Simulation summary

| Compound | Space group | Theory | Result |
|---|---|---|---|
| rhombohedral Sc₄Ru₂CuSn | No. 166 | r²SCAN | quadrupole coupling size (Cu) 3.68 MHz; highest NQR line (Cu) 1.84 MHz; field gradient Vzz (Sn) 0.01 ×10²¹ V/m² |
| monoclinic Nb₂NiSe₄ | No. 12 | r²SCAN | states at the Fermi level 0.47 per eV per atom |
| Pb2TcBr8 | C2/m | r2SCAN+rVV10 | calculated least direct gap 1.59 eV; calculated band gap with spin-orbit coupling 1.46 eV |
| orthorhombic SrAuO₂ | No. 51 | r²SCAN | colour CIELAB (L*) 69; colour CIELAB (a*) 1; colour CIELAB (b*) 6; colour CIELAB (C*) 6 |
| rhombohedral Ag₃Bi₃MnSe₈ | No. 166 | r2SCAN+rVV10 | net magnetic moment 0.2 μB per atom |
| monoclinic Rb₃YSc₂Se₆ | No. 12 | r2SCAN+rVV10 | distance to the next valence band 0.00 eV |
| SrCaI4 | P2/m | HSE | calculated band gap 4.5 eV |
| YGaGe | Cc | r²SCAN | mean interband ε2 from 800 to 2500 nm 40 |
| Cu2PdIn | F-43m | r²SCAN | mean Bader basin volume (Cu) 12.8 Å³; mean Bader basin volume (Pd) 17.4 Å³; mean Bader basin volume (In) 15.5 Å³ |
| tetragonal ordered Y₃In₀.₇₅Al₀.₂₅ | No. 123 | r²SCAN | formation energy -0.3 eV per atom |
| monoclinic BaMgNiF₇ | No. 14 | HSE | calculated band gap 3.1 eV |
| tetragonal Sr₂AgAl₇ | No. 99 | r²SCAN | mean Bader basin volume (Sr) 19.4 Å³; mean Bader basin volume (Ag) 31.0 Å³; mean Bader basin volume (Al) 21.3 Å³ |